interstitial H in amorphous InGaZnO4 of low density (5.24 g/cm³), mean over O sites bonded to 1 In + 1 Ga + 2 Zn
functional: r2SCAN
remark: a learned potential made the glass; not checked against measurements
ΔE relative to the O-site average, q = +1: 0.03 eV